First-principles data

Sn4STe3 (No. 166); PET-OMAD-S (machine-learned potential); K_0 47 GPa